Simulation summary

## Lu₆TeO₁₂ (space group R3̄)
DFT-r2SCAN results
electronic permittivity: 3.96
lowest optical vibration at Γ: 85 cm⁻¹
highest vibration at Γ, with the longitudinal shift: 713 cm⁻¹

## Sc3Ga5O12 (space group Ia-3d)
r2SCANh results
electronic permittivity: 3.97
lowest optical vibration at Γ: 88 cm⁻¹
highest vibration at Γ, with the longitudinal shift: 811 cm⁻¹

## Pt₂Y₂O₇ (space group Fd3̄m)
DFT-HSE06 results
electronic permittivity: 5.61
lowest optical vibration at Γ: 103 cm⁻¹
highest vibration at Γ, with the longitudinal shift: 729 cm⁻¹

## wurtzite-stannite ZnCu₂GeS₄ (space group Pmn2₁)
r2SCANh results
electronic permittivity: 6.77
lowest optical vibration at Γ: 63 cm⁻¹
highest vibration at Γ, with the longitudinal shift: 412 cm⁻¹
measured: ZnCu2GeS4 (phase not stated): electronic permittivity 6.3 (Sellmeier extrapolation to infinite wavelength, spectroscopic ellipsometry)

## Ga₃LiCs₂F₁₂ (space group R3̄m)
r2SCAN0 results
electronic permittivity: 2.08
lowest optical vibration at Γ: 44 cm⁻¹
highest vibration at Γ, with the longitudinal shift: 658 cm⁻¹

## TiGe₂O₆ (space group C2/c)
r2SCANh results
electronic permittivity: 3.53
lowest optical vibration at Γ: 65 cm⁻¹
highest vibration at Γ, with the longitudinal shift: 1018 cm⁻¹

## K2TiO3 (space group Cmcm)
DFT-HSE06 results
electronic permittivity: 2.96
lowest optical vibration at Γ: 46 cm⁻¹
highest vibration at Γ, with the longitudinal shift: 876 cm⁻¹

## SrK₂P₄O₁₂ (space group I4̄)
PBE0 results
electronic permittivity: 2.25
lowest optical vibration at Γ: 59 cm⁻¹
highest vibration at Γ, with the longitudinal shift: 1347 cm⁻¹

## TlAs₃O₈ (space group P3̄)
HSEsol results
electronic permittivity: 3.20
lowest optical vibration at Γ: 11 cm⁻¹
highest vibration at Γ, with the longitudinal shift: 1001 cm⁻¹

## BiMg2O2(PO4) (space group Pnma)
DFT-r2SCAN results
electronic permittivity: 3.31
lowest optical vibration at Γ: 43 cm⁻¹
highest vibration at Γ, with the longitudinal shift: 1149 cm⁻¹

## ZrLi₂TeO₆ (space group R3)
DFT-HSE06 results
electronic permittivity: 3.75
lowest optical vibration at Γ: 154 cm⁻¹
highest vibration at Γ, with the longitudinal shift: 853 cm⁻¹

## BaIn2Te4 (space group Cccm)
DFT-r2SCAN results
electronic permittivity: 7.47

## chalcopyrite ZnGeP₂
DFT-r2SCAN results
electronic permittivity: 10.56
lowest optical vibration at Γ: 102 cm⁻¹
highest vibration at Γ, with the longitudinal shift: 400 cm⁻¹
largest principal static permittivity: 12.37
measured: electronic permittivity 10.07 (chalcopyrite)

## CuTaO3 (space group C2/m)
DFT-HSE06 results
electronic permittivity: 4.14
lowest optical vibration at Γ: 47 cm⁻¹
highest vibration at Γ, with the longitudinal shift: 974 cm⁻¹

## Na₂GeO₆H₆ (space group P3̄)
DFT-r2SCAN results
electronic permittivity: 2.43
lowest optical vibration at Γ: 122 cm⁻¹
highest vibration at Γ, with the longitudinal shift: 3730 cm⁻¹
static permittivity across the layers: 7.34

## GaLi₃Cs₂O₄ (space group Ibam)
DFT-r2SCAN results
electronic permittivity: 3.22
lowest optical vibration at Γ: 49 cm⁻¹
highest vibration at Γ, with the longitudinal shift: 647 cm⁻¹

## NiAs2O4 (space group P42/mbc)
HSE06, on the structure from r2SCAN+U results
electronic permittivity: 3.91

## AlGaSb₂ (space group R3m)
DFT-r2SCAN results
electronic permittivity: 12.69
lowest optical vibration at Γ: 50 cm⁻¹
highest vibration at Γ, with the longitudinal shift: 329 cm⁻¹
mean frequency of the polar vibrations: 250 cm⁻¹

## SnGa₄S₈ (space group R3m)
HSEsol results
electronic permittivity: 6.86
lowest optical vibration at Γ: 46 cm⁻¹
highest vibration at Γ, with the longitudinal shift: 378 cm⁻¹

## Tl2SnO3 (space group Pnma)
r2SCANh results
electronic permittivity: 6.12
lowest optical vibration at Γ: 24 cm⁻¹
highest vibration at Γ, with the longitudinal shift: 596 cm⁻¹

## AlTi2O5 (space group Cmc21)
HSE06, on the structure from r2SCAN+U results
electronic permittivity: 4.79

## Pb₃O₄ (space group Pbam)
DFT-r2SCAN results
electronic permittivity: 5.91
lowest optical vibration at Γ: 31 cm⁻¹
highest vibration at Γ, with the longitudinal shift: 518 cm⁻¹
lowest polar vibration: 46 cm⁻¹
static birefringence: 1.64

## V₂TiO₄ (space group Fd3̄m)
HSE06, on the structure from r2SCAN+U results
electronic permittivity: 5.96

## double perovskite TiZnGd₂O₆
HSE06, on the structure from r2SCAN results
electronic permittivity: 4.63

## betaII-ZnLi₂SiO₄
r2SCAN+U results
electronic permittivity: 2.86
lowest optical vibration at Γ: 112 cm⁻¹
highest vibration at Γ, with the longitudinal shift: 993 cm⁻¹
mean frequency of the polar vibrations: 353 cm⁻¹

## LaAs₂ (space group P2₁/c)
DFT-HSE06 results
electronic permittivity: 15.13
lowest optical vibration at Γ: 71 cm⁻¹
highest vibration at Γ, with the longitudinal shift: 237 cm⁻¹

## MgCdTe2 (space group P-4m2)
DFT-r2SCAN results
electronic permittivity: 6.05

## double perovskite CaSr₂TeO₆
r2SCANh results
electronic permittivity: 3.32
lowest optical vibration at Γ: 92 cm⁻¹
highest vibration at Γ, with the longitudinal shift: 752 cm⁻¹

## ZrO2 (space group Pca21)
PBE0 results
electronic permittivity: 4.66
lowest optical vibration at Γ: 124 cm⁻¹
highest vibration at Γ, with the longitudinal shift: 805 cm⁻¹
measured: ZrO2 (phase not stated): electronic permittivity 4.8 (from refractive index squared)

## InAlO3 (space group P63/mmc)
HSEsol results
electronic permittivity: 3.50
lowest optical vibration at Γ: 97 cm⁻¹
highest vibration at Γ, with the longitudinal shift: 804 cm⁻¹

## B-Nb₂O₅ (space group C2/c)
r2SCANh results
electronic permittivity: 5.29
lowest optical vibration at Γ: 105 cm⁻¹
highest vibration at Γ, with the longitudinal shift: 995 cm⁻¹

## orthorhombic NaTaO3 (space group Pnma)
DFT-HSE06 results
electronic permittivity: 4.37
lowest optical vibration at Γ: 55 cm⁻¹
highest vibration at Γ, with the longitudinal shift: 966 cm⁻¹